Computed values

r²SCAN run on CoTi [Pm-3m, No. 221] (remark: doubtful) finished: net magnetic moment μ = 0.44 μ_B/atom
HSE06 run on Ge2MoCrTe6, atomically thin sheet finished: net magnetic moment μ = 0.60 μ_B/atom